Formula; System; Theory; Remark; Energy difference between the polarities (polarized up minus down) [J/m²]
shorted FeCAP made of (001)-oriented Pca21 ZrO2 and (111)-oriented, titanium-terminated TiN electrodes; 8 cation planes thick, rock-salt TiN strained to fit the film, abrupt single-domain model, polarization counted from cubic fluorite, with 1/2 O removed and 1/2 N added for each outermost cation at its top interface; RPBE on r2SCAN+rVV10 geometries; not checked against measurements; -0.17